First-principles data

Formula & Symmetry & Case & Theory & Remark & Result \\
\hline
Ge1 O8 Si2 Sn1 & P1 & - & DFT (PBEsol) & - & maximum first-shell bond length around oxygen 1.965 angstrom \\
Al1 Ga1 In1 O6 Sc1 & Cm & uniaxially strained by +1.5% along [010] & DFT (PBEsol) & - & maximum first-shell bond length around oxygen 2.120 angstrom; mean transverse normal strain -0.347 % \\
O4 Ti1 Zr1 & C2/m & under biaxial strain of +1.5% in the (010) plane & DFT (PBEsol) & - & maximum first-shell bond length around oxygen 2.226 angstrom; strain along the (010) plane normal -1.158 % \\
O4 Si1 Sn1 & P2 & under biaxial strain of +1% in the (001) plane & DFT (PBEsol) & - & maximum first-shell bond length around oxygen 1.940 angstrom; strain along the (001) plane normal -0.486 % \\
Ta2O5 & Pmmn & -1% biaxial strain in the (001) plane & DFT (PBE) & - & maximum first-shell bond length around oxygen 2.200 angstrom; strain along the (001) plane normal 0.627 % \\
Ag1 La1 O8 W2 & C2/m & under biaxial strain of -3% in the (001) plane & DFT (PBEsol) & - & maximum first-shell bond length around oxygen 2.117 angstrom; strain along the (001) plane normal 3.337 % \\
La1 Lu1 O8 Ta2 & C2 & under biaxial strain of +2% in the (001) plane & DFT (PBE) & - & maximum first-shell bond length around oxygen 1.944 angstrom; strain along the (001) plane normal -1.792 % \\
MgZnO2 & Cm & -0.75% biaxial strain in the (001) plane & DFT (PBEsol) & - & maximum first-shell bond length around oxygen 1.991 angstrom; strain along the (001) plane normal 0.818 % \\
GaIn3O6 & Pm & +2% uniaxial strain along [100] & DFT (PBEsol) & - & maximum first-shell bond length around oxygen 2.330 angstrom; mean transverse normal strain -0.721 % \\
Hf1 O8 Zr3 & Amm2 & - & DFT (PBE) & - & maximum first-shell bond length around oxygen 2.082 angstrom \\
BaMgTe2O7 & Ama2 & +3% uniaxial strain along [100] & DFT (r2SCAN) & - & maximum first-shell bond length around oxygen 2.071 angstrom; mean transverse normal strain -0.985 % \\
Pb2HfTiO6 & Pmm2 & +1% biaxial strain in the (001) plane & DFT (PBEsol) & doubtful & maximum first-shell bond length around oxygen 2.185 angstrom \\
O8 Ti1 V3 & P2/m & under 15 GPa pressure & DFT (r2SCAN) & - & maximum first-shell bond length around oxygen 1.949 angstrom; (V − V_0)/V_0 -5.722 % \\
K4 O4 Pb1 & P-1 & - & DFT (r2SCAN) & - & maximum first-shell bond length around oxygen 2.097 angstrom \\
CsCuO2 & Cmcm & +0.75% biaxial strain in the (001) plane & DFT (PBEsol) & - & maximum first-shell bond length around oxygen 1.827 angstrom; strain along the (001) plane normal -0.179 % \\
Hf1 O4 Ti1 & P21/c & uniaxially strained by -2% along [100] & DFT (PBEsol) & - & maximum first-shell bond length around oxygen 2.087 angstrom; mean transverse normal strain 0.664 % \\
FePO4-II & - & under biaxial strain of +2% in the (001) plane & DFT (PBE) & - & maximum first-shell bond length around oxygen 1.579 angstrom; strain along the (001) plane normal -1.454 % \\
Nb1 O8 Ta1 Y2 & C2 & uniaxially strained by -1.5% along [001] & DFT (PBEsol) & - & maximum first-shell bond length around oxygen 1.939 angstrom; mean transverse normal strain 0.492 % \\
K2 O4 W1 & C2/m & under biaxial strain of +1.6% in the (001) plane & DFT (PBEsol) & - & maximum first-shell bond length around oxygen 1.787 angstrom; strain along the (001) plane normal -0.751 % \\
O8 Ru1 V3 & Cmmm & uniaxially strained by -1.5% along [001] & DFT (PBE) & doubtful & maximum first-shell bond length around oxygen 2.002 angstrom; mean transverse normal strain 0.432 % \\
Mn2 O1 S1 & P21/m & under biaxial strain of -2.4% in the (100) plane & DFT (PBEsol) & - & maximum first-shell bond length around oxygen 2.144 angstrom; strain along the (100) plane normal 2.166 % \\
Lu1 O14 Sc5 Ta2 & C2 & under biaxial strain of +1.2% in the (001) plane & DFT (PBEsol) & - & maximum first-shell bond length around oxygen 2.308 angstrom; strain along the (001) plane normal -0.874 % \\
Mg3 O8 Zn5 & Imm2 & under biaxial strain of +0.75% in the (010) plane & DFT (PBE) & - & maximum first-shell bond length around oxygen 2.063 angstrom; strain along the (010) plane normal -0.740 % \\
Ca1 Ir1 O3 & Cmcm & under 12 GPa pressure & DFT (PBE) & - & maximum first-shell bond length around oxygen 2.037 angstrom; (V − V_0)/V_0 -6.387 % \\